Calculations on AlIn3Cu4O8 [C2/m] (under biaxial strain of +0.75% in the (001) plane) with SevenNet-l3i5 (machine-learned potential) yield an energy relative to the unstrained cell of 1.084 meV/atom and a mean in-plane stress, positive in tension of 1.748 GPa.

With r2SCAN+D4, we obtain for GaIn2As3 [P3m1] (under biaxial strain of +4.5% in the (0001) plane) an energy relative to the unstrained cell of 39.30 meV/atom and a mean in-plane stress, positive in tension of 4.990 GPa.

Calculations on Fe2O3 [R-3c] (+0.5% biaxial strain in the (10-10) plane) with rigid-ion Morse (force field) yield an energy relative to the unstrained cell of 0.580 meV/atom and a mean in-plane stress, positive in tension of 1.928 GPa.

Calculations on Al4Cu2NiPt [Pmmm] (under biaxial strain of -2% in the (001) plane) with PET-OMat-S (machine-learned potential) yield an energy relative to the unstrained cell of 2.916 meV/atom and a mean in-plane stress, positive in tension of -1.669 GPa.

Calculations on Cu3Co3Fe2 [P4mm] (under biaxial strain of +1.2% in the (001) plane) with EAM (force field) yield an energy relative to the unstrained cell of 0.840 meV/atom and a mean in-plane stress, positive in tension of 0.858 GPa.

Calculations on cotunnite (PbCl2) [Pnma] (+4.5% biaxial strain in the (001) plane) with DFT (PBEsol) yield an energy relative to the unstrained cell of 14.53 meV/atom and a mean in-plane stress, positive in tension of 1.917 GPa.

With DFT (LDA), we obtain for LaYS3 [P3m1] (+1% uniaxial strain along [11-20], other dimensions held) an energy relative to the unstrained cell of 0.805 meV/atom and a uniaxial stress, positive in tension of 1.085 GPa.

With EAM (force field), we obtain for NiPdPtFe [Pmmm] ((001) in-plane biaxial strain of -3.6%, no out-of-plane cell relaxation) an energy relative to the unstrained cell of 46.46 meV/atom and a mean in-plane stress, positive in tension of -17.55 GPa.

With DFT (PBEsol), we obtain for ordered InP0.5As0.5 [I-42d] (uniaxial [001] strain of +1.5%, laterally clamped) an energy relative to the unstrained cell of 1.613 meV/atom and a uniaxial stress, positive in tension of 1.247 GPa.

Calculations on VCoSi [F-43m] (-3% biaxial strain in the (001) plane, other dimensions held) with SevenNet-l3i5 (machine-learned potential) yield an energy relative to the unstrained cell of 39.20 meV/atom and a mean in-plane stress, positive in tension of -16.78 GPa.

Calculations on SnSi2Ge3 [P3m1] (under biaxial strain of -0.8% in the (11-20) plane) with PET-OMat-S (machine-learned potential) yield an energy relative to the unstrained cell of 1.321 meV/atom and a mean in-plane stress, positive in tension of -1.075 GPa.

Calculations on Sn2Cu3Ag3 [Pm] (-1% strain applied along the [001] axis) with PET-MAD-S 1.6 (machine-learned potential) yield an energy relative to the unstrained cell of 0.284 meV/atom and a uniaxial stress, positive in tension of -0.588 GPa.

Calculations on Ni3S4 [Fd-3m] (under biaxial strain of -1.6% in the (001) plane) with SevenNet-l3i5 (machine-learned potential) yield an energy relative to the unstrained cell of 3.871 meV/atom and a mean in-plane stress, positive in tension of -2.651 GPa.

With PET-OMat-S (machine-learned potential), we obtain for NiRu [R-3m] (under biaxial strain of +1.6% in the (0001) plane) an energy relative to the unstrained cell of 9.685 meV/atom and a mean in-plane stress, positive in tension of 7.522 GPa.

With MACE-MPA-0 (machine-learned potential), we obtain for ordered NiGe0.5Si0.5 [Pmc21] ((010) in-plane biaxial strain of +3%, no out-of-plane cell relaxation) an energy relative to the unstrained cell of 22.77 meV/atom and a mean in-plane stress, positive in tension of 8.726 GPa.

Calculations on ordered W0.5Mo0.5Al5 [P312] (+1.5% strain applied along the [1-100] axis) with EAM (force field) yield an energy relative to the unstrained cell of 0.715 meV/atom and a uniaxial stress, positive in tension of 0.844 GPa.

Calculations on B2NP [P3m1] ((11-20) in-plane biaxial strain of +2%, no out-of-plane cell relaxation) with DFT (LDA) yield an energy relative to the unstrained cell of 12.99 meV/atom and a mean in-plane stress, positive in tension of 11.63 GPa.

Calculations on W2S3Se [Cm] (-1% biaxial strain in the (100) plane) with GFN1-xTB (tight binding) yield an energy relative to the unstrained cell of 2.517 meV/atom and a mean in-plane stress, positive in tension of -2.387 GPa.

With DFT (PBE), we obtain for a freestanding sheet of GeSe (biaxially strained in plane by +1%) an energy relative to the unstrained cell of 1.073 meV/atom and a mean in-plane stress, positive in tension of 0.396 N/m.

With DFT (PBE), we obtain for Ga2InYO6 [Cm] (+2.4% strain applied along the [100] axis) an energy relative to the unstrained cell of 2.403 meV/atom and a uniaxial stress, positive in tension of 2.660 GPa.

With PET-OMat-S (machine-learned potential), we obtain for γ-WO3 (under biaxial strain of -1.6% in the (001) plane) (remark: doubtful) an energy relative to the unstrained cell of 3.157 meV/atom and a mean in-plane stress, positive in tension of -1.913 GPa.

Calculations on Al3As2Sb [P3m1] (uniaxial [0001] strain of +1.5%, laterally clamped) with DFT (PBEsol) yield an energy relative to the unstrained cell of 2.126 meV/atom and a uniaxial stress, positive in tension of 1.857 GPa.

With PET-MAD-S 1.6 (machine-learned potential), we obtain for Ti2CaPbO6 [R3m] (under biaxial strain of -3% in the (0001) plane) an energy relative to the unstrained cell of 23.53 meV/atom and a mean in-plane stress, positive in tension of -10.97 GPa.

Calculations on Ga4N3As [Pmm2] (+2.25% shear strain between [010] and [100]) with GFN1-xTB (tight binding) yield an energy relative to the unstrained cell of 0.732 meV/atom and a shear stress of 0.686 GPa.

Calculations on Zr2SrBaO6 [Pmm2] ((001) in-plane biaxial strain of +1.5%, no out-of-plane cell relaxation) with DFT (PBE) yield an energy relative to the unstrained cell of 7.218 meV/atom and a mean in-plane stress, positive in tension of 4.987 GPa.

With CHGNet 0.3.0 (machine-learned potential), we obtain for V2RuCoSi2 [Pmn21] (+2.4% shear strain between [010] and [001]) an energy relative to the unstrained cell of 0.645 meV/atom and a shear stress of 0.635 GPa.

With SevenNet-0 (machine-learned potential), we obtain for ordered Ga0.75Al0.25N [Cm] (-1.5% strain applied along the [001] axis) an energy relative to the unstrained cell of 2.019 meV/atom and a uniaxial stress, positive in tension of -3.761 GPa.

Calculations on Al4Zn3Mg3N8 [C2] (-1.5% strain applied along the [010] axis) with DFT (PBEsol) yield an energy relative to the unstrained cell of 1.495 meV/atom and a uniaxial stress, positive in tension of -2.850 GPa.

Calculations on AlZr2 [I4/mcm] (under biaxial strain of +1% in the (001) plane) with SevenNet-l3i5 (machine-learned potential) yield an energy relative to the unstrained cell of 1.544 meV/atom and a mean in-plane stress, positive in tension of 1.171 GPa.

With PET-MAD-S 1.6 (machine-learned potential), we obtain for Si2N2O [Cmc21] (-2.4% biaxial strain in the (001) plane, other dimensions held) an energy relative to the unstrained cell of 13.25 meV/atom and a mean in-plane stress, positive in tension of -7.131 GPa.

With DFT (PBE), we obtain for TiO2 (anatase) (under biaxial strain of -1.2% in the (001) plane) an energy relative to the unstrained cell of 2.793 meV/atom and a mean in-plane stress, positive in tension of -3.073 GPa.

Calculations on Ti2LaKO6 [P4/mmm] ((001) in-plane biaxial strain of -2.4%, no out-of-plane cell relaxation) with DFT (PBE) yield an energy relative to the unstrained cell of 19.33 meV/atom and a mean in-plane stress, positive in tension of -10.83 GPa.